Simulation summary

According to DFT-PBE, trirutile LiNiFeF6 (space group P4_2nm) has a theoretical band gap of 0.68 eV. At the r2SCAN+U level, LiAgCr2O4 (space group P-3m1) shows a maximum local magnetic moment of 2.41 μB, a magnetization of 0.00 T and a FM stabilisation energy against the most favourable competing order of -21 meV per magnetic atom. According to DFT (r2SCAN), neodymium oxide (space group R-3c) has a density of 6.71 g/cm3 and an energy relative to competing phases of 49 meV per atom. As measured, Nd2O3 (hexagonal, P-3m1) has a density of 7.24 g/cm³ (298 K). According to DFT (r2SCAN), ScMnP (space group P-62m) has a formation energy per atom of -1.10 eV/atom. According to r2SCAN+rVV10, SrCu2Cl6 (space group P-1) has a volume per atom of 25.1 Å3/atom. According to DFT (r2SCAN), PdCuSn (space group P-62m) has a net magnetization of 0.00 μ_B/atom. According to r2SCAN+U, CrWO4 (space group C2/m) has a volume per atom of 10.5 Å3/atom. According to DFT-PBE, Re3Pt (space group P6_3/mmc) has a density of 20.93 g/cm3, a crystal binding energy relative to isolated atoms of 7.51 eV/atom and a total density of states (TDOS) at E_F of 0.29 per eV per atom.